## GaInAuCa (C2/m, #12)
PET-OMAD-S (machine-learned potential) results
atomic volume: 21.1 Å3/atom

## Ca3Mg2NbO6 (C2)
r2SCAN results
atomic volume: 11.9 Å3/atom

## Sr3MgCd3La (I4/mmm)
PBEsol results
atomic volume: 31.2 Å3/atom

## Rb4CsF5 (C2/m, #12)
HSE06 results
atomic volume: 24.0 Å3/atom

## Zr4I4BrCl3 (P1, #1)
r²SCAN+D3(BJ)-ATM results
atomic volume: 29.1 Å3/atom

## MnCoPd2Ni8 (I4mm)
r²SCAN+rVV10 results
atomic volume: 11.5 Å3/atom

## Al3AgY4 (P4/mmm, #123)
PET-MAD-S 1.6 (machine-learned potential) results
atomic volume: 23.6 Å3/atom

## Ta7Si (I4/mmm, #139)
r2SCAN results
atomic volume: 17.5 Å3/atom

## ScCaSe2 (R-3m, #166)
r2SCAN results
atomic volume: 22.8 Å3/atom

## Cu2Rh2Ir3 (Imm2, #44)
PET-OMAD-S (machine-learned potential) results
atomic volume: 13.2 Å3/atom

## TiSnSrBaO6 (F-43m, #216)
rigid-ion Morse (force field) results
atomic volume: 13.1 Å3/atom

## Al2In2SSe3 (Pm, #6)
PET-MAD-S 1.6+D3(BJ) (machine-learned potential) results
atomic volume: 26.0 Å3/atom

## Bi4Sc3ZrCd4 (I-42m, #121)
r2SCAN results
atomic volume: 26.2 Å3/atom

## TaAsSe (Immm, #71)
PET-OMat-S (machine-learned potential) results
atomic volume: 19.0 Å3/atom

## Ga4BiSb3 (P-43m)
PET-MAD-S 1.6 (machine-learned potential) results
atomic volume: 29.7 Å3/atom

## AlCo6Fe5 (Immm, #71)
PET-OMat-S (machine-learned potential) results
atomic volume: 11.6 Å3/atom